First-principles data

formula; symmetry; theory; density of electronic states g(E) within roughly 0.2 eV on either side of the Fermi level [states/eV per atom]
rhombohedral Zr2NaAsTe2; R-3m, no. 166; DFT-LDA; 0.305